| Crystal | Space group | Case | Method | Remark | Magnetic moment [μ_B/atom] | experimental value |
|---|---|---|---|---|---|---|
| FePt3Cd2 | P4/mmm | cell parameters taken from FePt3Zn2 | GGA-PBEsol | - | 0.6 | - |
| Cr3PtAu4 | P2/m | ε_[100] = -1.2%, uniaxial | r²SCAN | - | 0.0 | - |
| Fe6IrPdAl8 | I4/mmm | - | GGA-PBEsol | - | 0.2 | - |
| MnFePdNi9 | P4mm | - | GGA-PBEsol | - | 1.0 | - |
| L10 NiFe | P4/mmm | +2.25% shear strain between [001] and [110] | HSE | - | 1.8 | unstrained Fe0.5Ni0.5 (alloy, Fm-3m): saturation moment per atom 1.56 μB (single crystal, 300 K, disordered, volume magnetization) |
| DyCu3B2 | P6/mmm | - | GGA-PBEsol | - | 0.8 | - |
| MnTiVO4 | Cm | - | r²SCAN | - | 0.4 | - |
| Mn4Co2GaSi | P-4m2 | -1.2% biaxial strain in the (001) plane | GGA-PBEsol | doubtful | 0.6 | - |
| Sr3HfFe2O9 | P4/mmm | - | GGA-PBEsol | - | 0.4 | - |
| Ru2Ir4CoCu | C222 | - | r²SCAN | - | 0.3 | - |
| Mn2CrS6 | C2/m | - | r²SCAN+rVV10 | - | 0.9 | - |
| vanadium(IV) oxide | Pbcn | - | r²SCAN | - | 0.3 | - |
| Ni4Au5 | I4/mmm | on the lattice of Pd4Au5 | GGA-PBEsol | - | 0.2 | - |
| MnCo7 | Im-3m | - | AM05 | - | 1.9 | - |
| Gd3AsO7 | C2221 | cell parameters taken from Gd3NbO7 | r²SCAN | - | 1.9 | - |
| MnNiSeS3 | Cm | - | HSE | - | 0.5 | - |